Simulation summary

Calculations on orthorhombic Sc8Ru2Ga [Imm2, No. 44] with r2SCAN meta-GGA yield an interband imaginary permittivity ε″ at 0.5 eV of 47, an interband imaginary permittivity ε″ at 0.75 eV of 39, an interband imaginary permittivity ε″ at 1 eV of 26, an interband imaginary permittivity ε″ at 1.25 eV of 23, an interband imaginary permittivity ε″ at 1.5 eV of 22 and an interband imaginary permittivity ε″ at 2 eV of 22.
With r2SCAN meta-GGA, we obtain for orthorhombic Mg6Rh5Au [Cmmm, No. 65] an interband imaginary permittivity ε″ at 0.5 eV of 59, an interband imaginary permittivity ε″ at 0.75 eV of 31, an interband imaginary permittivity ε″ at 1 eV of 23, an interband imaginary permittivity ε″ at 1.25 eV of 20, an interband imaginary permittivity ε″ at 1.5 eV of 19 and an interband imaginary permittivity ε″ at 2 eV of 15.
With r2SCAN meta-GGA, we obtain for tetragonal Pt5Ag2ZnB2 [P4/mbm, No. 127] an interband imaginary permittivity ε″ at 3 eV of 11 and an interband imaginary permittivity ε″ at 5 eV of 7.3.
With r2SCAN meta-GGA, we obtain for Sr2NiZn3Ga4 [P-4m2] an interband imaginary permittivity ε″ at 3 eV of 10 and an interband imaginary permittivity ε″ at 5 eV of 6.7.
Calculations on rhombohedral SrLaTe2 [R-3m, No. 166] with r2SCAN+rVV10 yield an interband imaginary permittivity ε″ at 3 eV of 2.9 and an interband imaginary permittivity ε″ at 5 eV of 7.5.
With r2SCAN meta-GGA, we obtain for hexagonal Ca2Ga [P-62m, No. 189] an interband imaginary permittivity ε″ at 0.5 eV of 23, an interband imaginary permittivity ε″ at 0.75 eV of 24, an interband imaginary permittivity ε″ at 1 eV of 34, an interband imaginary permittivity ε″ at 1.25 eV of 35, an interband imaginary permittivity ε″ at 1.5 eV of 27 and an interband imaginary permittivity ε″ at 2 eV of 10.
With r2SCAN meta-GGA, we obtain for tetragonal FeIr4CuGa2 [P4/mmm, No. 123] an interband imaginary permittivity ε″ at 0.5 eV of 17, an interband imaginary permittivity ε″ at 0.75 eV of 14, an interband imaginary permittivity ε″ at 1 eV of 23, an interband imaginary permittivity ε″ at 1.25 eV of 24, an interband imaginary permittivity ε″ at 1.5 eV of 24 and an interband imaginary permittivity ε″ at 2 eV of 21.
With r2SCAN meta-GGA, we obtain for RuIr6Zn [P4/mmm] an interband imaginary permittivity ε″ at 0.5 eV of 132, an interband imaginary permittivity ε″ at 0.75 eV of 80, an interband imaginary permittivity ε″ at 1 eV of 84, an interband imaginary permittivity ε″ at 1.25 eV of 81, an interband imaginary permittivity ε″ at 1.5 eV of 82 and an interband imaginary permittivity ε″ at 2 eV of 44.
With r2SCAN meta-GGA, we obtain for tetragonal CrFe8 [I4/mmm, No. 139] an interband imaginary permittivity ε″ at 3 eV of 16 and an interband imaginary permittivity ε″ at 5 eV of 6.6.
Calculations on tetragonal Mg8Pt [I4/mmm, No. 139] with r2SCAN meta-GGA yield an interband imaginary permittivity ε″ at 3 eV of 5.1 and an interband imaginary permittivity ε″ at 5 eV of 1.7.
Calculations on rhombohedral La6CoRh [R-3, No. 148] with r2SCAN meta-GGA yield an interband imaginary permittivity ε″ at 3 eV of 10 and an interband imaginary permittivity ε″ at 5 eV of 4.2.
Calculations on orthorhombic SrNbO3 [Imma, No. 74] with r2SCAN meta-GGA yield an interband imaginary permittivity ε″ at 0.5 eV of 0.97, an interband imaginary permittivity ε″ at 0.75 eV of 0.31, an interband imaginary permittivity ε″ at 1 eV of 0.21, an interband imaginary permittivity ε″ at 1.25 eV of 0.19, an interband imaginary permittivity ε″ at 1.5 eV of 0.17 and an interband imaginary permittivity ε″ at 2 eV of 0.14.